Calculated properties

NaInGeS4 (P63), at 8 GPa by GLLB-SC → electron band mass 0.20 m₀
Zn4GeSiO8 (I-4, #82) by PBEsol → electron band mass 0.29 m₀
MgZn2O3 (Cmc2_1, #36), uniaxial [010] strain of -3% by PBEsol → electron band mass 0.23 m₀
SnGeO4 (Pnc2), +3% biaxial strain in the (001) plane by PBEsol → electron band mass 0.15 m₀
Sc3InN4 (R-3m, #166), -1% biaxial strain parallel to (0001) by PBEsol → electron band mass 0.40 m₀
Na3AsSe3 (P213) by LDA → electron band mass 1.74 m₀
ScYAl2O6 (R3, #146) by PBE (remark: doubtful) → electron band mass 2.66 m₀
Zn2SSe (P3m1, #156), +0.75% biaxial strain parallel to (0001) by PBEsol → electron band mass 0.14 m₀
LaScBr4Cl2 (Pm, #6), uniaxial [001] strain of -0.75% by PBEsol (remark: doubtful) → electron band mass 1.97 m₀
InAl3As3Sb (Ima2, #46), using the GaAl3As3Sb cell parameters by PBEsol → electron band mass 0.15 m₀
BaPbZr2O6 (Pmm2), +3% biaxial strain in the (001) plane, other dimensions held by LAK (remark: doubtful) → electron band mass 1.04 m₀
PbSe, sheet, +1% uniaxial strain in its plane, at right angles to a shortest lattice vector, other dimensions held by LDA → electron band mass 0.12 m₀
HfSi2GeO8 (Pm, #6) by PBEsol → electron band mass 0.64 m₀
K2NiF4-type distrontium stannate (I4/mmm, #139), under biaxial strain of +1.6% in the (110) plane, other dimensions fixed by PBEsol → electron band mass 0.34 m₀
zinc-blende tin monocarbide (F-43m, #216) by PBEsol → electron band mass 0.08 m₀
anatase-type stannic oxide, -1.2% biaxial strain parallel to (001) by revPBE+D3(BJ) → electron band mass 0.22 m₀ [measured: unstrained SnO2 (P42/mnm): electron mass 0.3 m_e (density-of-states)]
Al6MoO12 (R-3, #148), [11-20], [1-100] shear strain component = +2.25% by LDA (remark: doubtful) → electron band mass 6.10 m₀
La2ScAlO6 (I4/m, #87), uniaxial [100] strain of -1% by PBEsol → electron band mass 0.67 m₀
Al2InGaO6 (P-3m1) by PBEsol → electron band mass 0.28 m₀
YSc2B3N6 (C2, #5) by PBEsol → electron band mass 0.84 m₀
NaLaTi2O6 (sodium lanthanum titanate) (P4/mmm, #123) by TPSS (remark: doubtful) → electron band mass 0.63 m₀
Ge2ZrTiO6 (Fm-3m, #225) by WC → electron band mass 0.28 m₀
LiO4I (I41/a) by PBEsol → electron band mass 0.64 m₀
HfSn3O8 (C222, #21), using the HfTi3O8 cell parameters by PBEsol → electron band mass 0.37 m₀